Calculated properties

When the band of the bend of SiH bonded to three Si (4 modes per cell) beside the reacting site before the step Ge2H6(g) → GeH3* + GeH3* (at two bonded surface atoms (bare Ge and bare Ge)) on Si(110) covered with hydrogen except at the reacting site (cell area 1.3 nm²) is calculated with r2SCAN+rVV10, the intensity-weighted ⟨ν̃_harm⟩ is 625 1/cm and the harmonic frequency of the deuterated isotopologue (D replacing H) is 468 1/cm.